DFT results

According to r²SCAN, KSbO3-type Bi3Ir3O11 has a calculated bandgap of 0.0 eV. According to HSE06, AgAs2O8Sr2 (C2/m, monoclinic) has a calculated bandgap of 2.2 eV. At the r²SCAN level, La4Mg3In (Im-3m) shows a calculated bandgap of 0.0 eV. According to HSE06, Cs2HfO3 (Cmcm, orthorhombic) has a calculated bandgap of 5.4 eV.